Calculated properties

Q: What does rev-vdW-DF2 give for NH_S substitutional complex in monolayer 1T-SnS2 without substrate (remark: not checked against measurements)?
A: The formation energy when neutral (from N2 gas, H2 gas and α-S) is 0.34 eV.